Within r²SCAN+rVV10, an unsupported (101) nanosheet comprising 2 cationic layers of t-ZrO2 (P42/nmc) (indices defined for lattice constants 3.6, 3.6, 5.2 Å, nothing adsorbed) (remark: not checked against measurements) is found to have a surface energy σ (mean of both faces) of 1.39 J m-2, a ΔE_tot w.r.t. the bulk P21/c phase of 1049.6 meV per cation, an E_rel of the parent crystal (reference: bulk monoclinic P21/c) of 60.9 meV per cation and a magnitude of the vacuum potential step across the slab of 0.00 eV.

Within one-shot HSE06 on r²SCAN+rVV10 orbitals and geometries, a free-standing Hf0.5Zr0.5O2 slab (parent phase: antipolar orthorhombic Pbca, orientation: (011), cation layers: 8) (indices in the a, b, c = 10.0, 5.2, 5.1 Å setting, Hf/Zr alternating plane by plane, adsorbate-free) (remark: not checked against measurements) is found to have a surface energy σ (mean of both faces) of 1.69 J m-2, a ΔE_tot w.r.t. the bulk P21/c phase of 536.7 meV per cation and an E_rel of the parent crystal (reference: bulk monoclinic P21/c) of 54.8 meV per cation.

Within LDA on r²SCAN+rVV10 geometries, a Pca2_1 HfO2 (100) slab in vacuum (6 cation layers) (polar along c, each face carrying 1 HCl per 25 Å² surface cell) (remark: not checked against measurements) is found to have a surface energy σ (mean of both faces, relative to the crystal and free HCl at 0 K) of 0.56 J m-2, a ΔE vs. bulk m-phase (P21/c) and free HCl at 0 K of 195.6 meV per cation, an E_rel of the parent crystal (reference: bulk monoclinic P21/c) of 48.6 meV per cation and a binding energy per adsorbed HCl relative to the pristine film (negative for favorable binding) of -2.133 eV.